DFT results

At the SevenNet-l3i5 (machine-learned potential) level, AuGaSn (#216) shows an isotropic shear modulus μ (Hill approximation) of 5.65 GPa, a VRH Young's modulus of 16.48 GPa, an elastic stiffness constant C11 of 77.12 GPa, an elastic stiffness constant C12 of 58.45 GPa, an elastic stiffness constant C44 of 3.99 GPa and a Poisson's ratio (Voigt–Reuss–Hill average) of 0.458.
According to DFT-HSE06, Mg2CdZnTe4 (Amm2) has a calculated VBM–CBM gap of 2.27 eV.
At the DFT (LDA) level, CdZnTe2 (#25) ((001) in-plane biaxial strain of -2%) shows a strain energy E_s of 4.517 meV/atom and a ⟨σ_∥⟩ (tension positive) of -1.209 GPa.
At the WC level, Cr2MoRu (#166) shows a calculated VBM–CBM gap of 0.00 eV.